DFT results

Crystal & Symmetry & Case & Method & Remark & Result \\
\hline
hafnium (Hf) & P63/mmc & B in an interstitial position, B2H6 and H2 partial pressures of 1 bar each, compound formation neglected & r2SCAN+rVV10 on rescaled r2SCAN geometries & the same calculation in r2SCAN missed its lab check on heats of solution; beyond the dilute limit, so only a formal value & log10 of the boron solubility (atoms per host atom) at 100 °C 15.8; log10 of the boron solubility (atoms per host atom) at 400 °C 11.1; log10 of the boron solubility (atoms per host atom) at 800 °C 9.0 \\
Ru2Al3 & I4/mmm & B in an interstitial position, B2H6 and H2 partial pressures of 1 bar each, compound formation neglected & r2SCAN meta-GGA & not checked against measurements & log10 of the boron solubility (atoms per host atom) at 100 °C -8.2; log10 of the boron solubility (atoms per host atom) at 400 °C -2.5 \\
niobium disilicide (NbSi2) & P6222 & B in an interstitial position, B2H6 and H2 partial pressures of 1 bar each, compound formation neglected & RPBE on rescaled r2SCAN geometries & not checked against measurements; beyond the dilute limit, so only a formal value & log10 of the boron solubility (atoms per host atom) at 800 °C 0.3 \\
tungsten mononitride (WN) & Pm-3m & B in an interstitial position, B2H6 and H2 partial pressures of 1 bar each, compound formation neglected & RPBE on rescaled r2SCAN geometries & not checked against measurements; beyond the dilute limit, so only a formal value & log10 of the boron solubility (atoms per host atom) at 100 °C 6.9; log10 of the boron solubility (atoms per host atom) at 400 °C 5.7; log10 of the boron solubility (atoms per host atom) at 800 °C 5.2 \\